When K2RhF6 (space group P-3m1) is calculated with r²SCAN, the largest spin moment on one atom is 0.743 μB.
We ran r²SCAN on a neutral Sb interstitial in Y5ScSb6 (space group C2/m) (36-atom cell) and found that its density of states within about 0.4 eV of the Fermi level is 0.196 states/eV per atom.